Simulation summary

According to r²SCAN+rVV10, the reaction Si-H* + AlMe3 → Si-AlMe2* + CH4 (ligand exchange on a hydrogen-ended surface) on (110)-oriented silicon with H termination (1 H per surface Si) (1.25 nm² cell) has a change in the cell's outward dipole (at the transition state, from the surface before the step) of 0.17 e Å, a Hirshfeld charge of the reacting Si atom (at the transition state) of 0.00 e, a Hirshfeld charge of the reacting H atom (at the transition state) of 0.00 e, a Hirshfeld charge of the reacting Al atom (at the transition state) of 0.41 e, a Hirshfeld charge of the reacting C atom (at the transition state) of -0.19 e and a change in the cell's outward dipole (after the step, with any gaseous product gone, from the surface before the step) of 0.13 e Å.